With DFT-PBEsol, we obtain for the (501)[010] symmetric tilt grain boundary in θ-CuAl2 (remark: not checked against measurements) an excess energy of the grain boundary per unit area of 0.465 J/m^2.
With RPBE, we obtain for the (103)[010] symmetric tilt boundary of C11b-MoSi2 (remark: not checked against measurements) an excess energy of the grain boundary per unit area of 0.711 J/m^2.
With DFT-PBEsol, we obtain for [1-100]-tilt (11-21) symmetric grain boundary in hexagonal close-packed hafnium (remark: the same calculation in r2SCAN missed its lab check) an excess energy of the grain boundary per unit area of 0.362 J/m^2.
Calculations on the (11-23)[1-100] symmetric tilt grain boundary in hcp Ru with DFT-PBEsol (remark: the same calculation in r2SCAN missed its lab check) yield an excess energy of the grain boundary per unit area of 2.014 J/m^2.